## a-InGaZnO4 (low density, 4.75 g/cc), O atom (bonded to 2 In and 1 Ga; 2.95 Å from the defect) at interstitial H (charge +1; as a hydroxyl; nearest metals In at 2.5 Å, In at 2.5 Å, Zn at 2.6 Å, In at 2.7 Å and In at 2.7 Å)
DFT (r2SCAN) results
remark: such values missed their lab check; a learned potential made the glass
¹⁷O QCC (C_Q): 4.63 MHz
ηQ: 0.27